DFT results

Compound; Symmetry; System; Functional; Remark; Highest-frequency Γ mode without LO–TO splitting [cm^-1]
SrHgSi; P6₃/mmc; uniaxially strained by +0.8% along [0001]; PET-MAD-S 1.6 (machine-learned potential); without LO-TO splitting; 249
SeO₂; C2/c; -; optB88-vdW; "doubtful: it relaxed to a cell whose proportions differ from the given one's by over 8%; without LO-TO splitting"; 693
LaInSe2; R-3m; -; GGA-PBEsol; without LO-TO splitting; 156
TiAuB; P3̄m1; -; MACE-MPA-0 (machine-learned potential); without LO-TO splitting; 762
theta-TaN; -; -0.75% biaxial strain parallel to (101̄0); PET-MAD-S 1.6 (machine-learned potential); without LO-TO splitting; 519
CdZn₃S₃Te; P3m1; 2 GPa; MACE-MPA-0 (machine-learned potential); without LO-TO splitting; 316
AgCuSb₂; Amm2; -; GGA-PBEsol; without LO-TO splitting; 198
Ba₃Sr₃As₂PBr₃; Cm; +2.4% biaxial strain parallel to (010); GGA-PBEsol; without LO-TO splitting; 212
ordered Mo₀.₅W₀.₅Ge₂; Cmmm; 6 GPa; GGA-PBEsol; without LO-TO splitting; 283
WS3; Im-3; -; PET-OMAD-S (machine-learned potential); without LO-TO splitting; 445
InGaSSe; P6₃mc; applied [11̄00]–[0001] shear of +2.25%; HSE06+D3; without LO-TO splitting; 317
Na₆B₂AsP₃; R3; -; GGA-PBEsol; without LO-TO splitting; 1082